First-principles data

LAK on r²SCAN geometries run on Al-doped 4H-SiC (P6₃mc, 0.781% of C sites substituted, 3.8×10²⁰ cm⁻³), periodic array of neutral dopants, site beside 4 Si (quasi-cubic), at the undoped r2SCAN lattice, site symmetry 3m, no spin-orbit coupling (remark: not checked against measurements; another form is close in energy, and other methods may prefer it) finished: shift of the valence band edge on doping (aligned at the host's cores) = -0.043 eV, spectral weight kept by the valence band edge = 87 %, share of the valence band edge on Al = 0.2 %, spin splitting of the valence band edge (minority minus majority) = 0.005 eV, shift of the conduction band edge on doping (aligned at the host's cores) = 0.011 eV, spectral weight kept by the conduction band edge = 98 %
r2SCAN run on AlAs (space group F-43m) doped with Ge to 1.4×10²¹ cm⁻³ (6.25% substitution of Al), periodic array of neutral dopants, at the undoped r2SCAN lattice, no spin-orbit coupling (remark: not checked against measurements; its carriers are neither clearly free nor bound) finished: shift of the valence band edge on doping (aligned at the host's cores) = -0.034 eV, spectral weight kept by the valence band edge = 99 %, share of the valence band edge on Ge = 1.4 %, spin splitting of the valence band edge (minority minus majority) = 0.020 eV, shift of the conduction band edge on doping (aligned at the host's cores) = -0.043 eV, spectral weight kept by the conduction band edge = 99 %
TASK on r²SCAN geometries run on InGaZnO4:As (R3m, 11.1% substitution on the Zn site, [As] = 1.4×10²¹ cm⁻³), crystal with Ga and Zn in separate layers, periodic array of neutral dopants, at the undoped r2SCAN lattice, site symmetry 1, no spin-orbit coupling (remark: not checked against measurements; another form is close in energy, and other methods may prefer it) finished: shift of the valence band edge on doping (aligned at the host's cores) = 0.016 eV, spectral weight kept by the valence band edge = 53 %, share of the valence band edge on As = 0.3 %, shift of the conduction band edge on doping (aligned at the host's cores) = 0.132 eV, spectral weight kept by the conduction band edge = 84 %, share of the conduction band edge on As = 3.8 %
HSE06 on r²SCAN geometries run on F-43m InSb host with nitrogen incorporated at 6.25% of the antimony lattice positions (9.0×10²⁰ cm⁻³), periodic array of neutral dopants, at the undoped r2SCAN+rVV10 lattice, no spin-orbit coupling (remark: not checked against measurements; the doped cell's gap is inverted; the doped cell is a semimetal) finished: shift of the valence band edge on doping (aligned at the host's cores) = -0.073 eV, spectral weight kept by the valence band edge = 86 %, share of the valence band edge on N = 1.9 %, shift of the conduction band edge on doping (aligned at the host's cores) = -0.800 eV, spectral weight kept by the conduction band edge = 70 %, share of the conduction band edge on N = 4.4 %
LAK on r²SCAN geometries run on α-Ga2O3 (R-3c) doped with Cl on 4.17% of the O sites (2.6×10²¹ cm⁻³), periodic array of neutral dopants, at the undoped r2SCAN lattice, no spin-orbit coupling (remark: not checked against measurements) finished: shift of the valence band edge on doping (aligned at the host's cores) = -0.036 eV, spectral weight kept by the valence band edge = 93 %, share of the valence band edge on Cl = 2.7 %, shift of the conduction band edge on doping (aligned at the host's cores) = 0.033 eV, spectral weight kept by the conduction band edge = 97 %, share of the conduction band edge on Cl = 1.7 %
TASK on r²SCAN geometries run on GaSb (F-43m) with Ca on 3.12% of the Ga sites (5.5×10²⁰ cm⁻³), periodic array of neutral dopants, at the undoped r2SCAN+rVV10 lattice, site symmetry 3m, no spin-orbit coupling (remark: not checked against measurements; another form is close in energy, and other methods may prefer it) finished: shift of the valence band edge on doping (aligned at the host's cores) = 0.110 eV, spectral weight kept by the valence band edge = 92 %, share of the valence band edge on Ca = 0.6 %, shift of the conduction band edge on doping (aligned at the host's cores) = 0.103 eV, spectral weight kept by the conduction band edge = 89 %, share of the conduction band edge on Ca = 0.1 %
TASK on r²SCAN+rVV10 geometries run on HfS2 (P-3m1) with 2.08% of the Hf sites occupied by V (3.1×10²⁰ cm⁻³), bulk layered crystal, periodic array of neutral dopants, at the undoped r2SCAN+rVV10 lattice, no spin-orbit coupling (remark: not checked against measurements) finished: shift of the valence band edge on doping (aligned at the host's cores) = 0.010 eV, spectral weight kept by the valence band edge = 98 %, share of the valence band edge on V = 0.8 %, spin splitting of the valence band edge (minority minus majority) = -0.005 eV, shift of the conduction band edge on doping (aligned at the host's cores) = 0.022 eV, spectral weight kept by the conduction band edge = 82 %
HSE06 on r²SCAN+rVV10 geometries run on 2H-WS2 (P63/mmc) with Te on 6.25% of the S sites (2.3×10²¹ cm⁻³), bulk layered crystal, periodic array of neutral dopants, at the undoped r2SCAN+rVV10 lattice, no spin-orbit coupling (remark: not checked against measurements) finished: shift of the valence band edge on doping (aligned at the host's cores) = 0.054 eV, spectral weight kept by the valence band edge = 96 %, share of the valence band edge on Te = 1.5 %, shift of the conduction band edge on doping (aligned at the host's cores) = -0.078 eV, spectral weight kept by the conduction band edge = 94 %, share of the conduction band edge on Te = 4.9 %